First-principles data

* cubic gallium(III) arsenide, phosphorus interstitial, defect charge of +1: HSE06 (remark: from a small supercell, whose images affect the defect strongly) distance from P to Ga (the nearest Ga) 2.23 Å, stretching force constant between P and Ga (the nearest Ga) 12.5 eV/Å², distance from P to As (the 2 nearest As) 2.32 Å, stretching force constant between P and As (the 2 nearest As) 8.3 eV/Å², distance from P to Ga (the 2nd to 3rd nearest Ga) 2.99 Å, stretching force constant between P and Ga (the 2nd to 3rd nearest Ga) 1.1 eV/Å²